{"formula": "Rh3Co4(11-20) slab", "sg": "R-3m, rhombohedral", "case": "film thickness 6.5 Å", "xc": "r2SCAN+rVV10", "net magnetization [μB/atom]": 1.5}
{"formula": "Y2FeIrGa4", "sg": "Amm2", "xc": "HISS", "remark": "not the ground state", "net magnetization [μB/atom]": 0.3}
{"formula": "Co2AlSi", "case": "(110) film, about 8 Å thick (on the ordered crystal's own axes), with Zn for the outermost Al", "xc": "GAM", "net magnetization [μB/atom]": 0.3}
{"formula": "LiCrGe2O6", "sg": "C2/c", "case": "(010) surface, 8.5 Å film", "xc": "r2SCAN+rVV10", "net magnetization [μB/atom]": 0.3}
{"formula": "Y6MnAs2", "sg": "P-62m", "case": "(10-10) surface, 20.2 Å film", "xc": "DFT-HSE06", "net magnetization [μB/atom]": 0.1}
{"formula": "RbCrSe2", "sg": "R3m, rhombohedral", "xc": "BLYP", "net magnetization [μB/atom]": 0.8}
{"formula": "Fe2Rh2Pt5", "sg": "Fmmm, orthorhombic", "xc": "r2SCAN-L", "net magnetization [μB/atom]": 1.0}
{"formula": "Ti2CuAl3", "sg": "P63/mmc, hexagonal", "xc": "DFT-PBEsol", "net magnetization [μB/atom]": 0.1}